RPBE//r2SCAN+rVV10 gives the etch step (*Si)SiF3 + *Ge-F → *Si + *Ge + SiF4(g) (SiF4 leaving, with a neighbour's F; once the site has reacted with 2 F2; Ge in place of one of the site's Si neighbours) on Si(100)(2×1)-F, one F atop each dimer atom (surface unit cell of 1.18 nm²) (remark: r2SCAN+rVV10 missed its lab check on barriers) an activation barrier of 0.50 eV and a reverse barrier (from the adsorbed products) of 1.46 eV. HSE06-D3(BJ)//r2SCAN+rVV10 with a ωB97M-V cluster correction predicts that the ligand transfer O* + CCl4 → O-CCl3* + Cl*, which hands Cl to a top Si atom (originally bonded to 4 O) on amorphous SiO₂ (1.4 free OH per nm²) (surface unit cell of 1.45 nm²) (remark: not checked against measurements; one patch of a glass that a learned potential made; the saddle may be that of another motion; the site is in a strained three-membered ring; the surface is metastable, as it has a lower form) has an activation barrier (from the adsorbed state) of 2.54 eV, a transition-state energy (relative to the separated reactants) of 1.93 eV, a reverse barrier of 3.66 eV and an overall barrier (largest rise from any state to a later one) of 2.54 eV.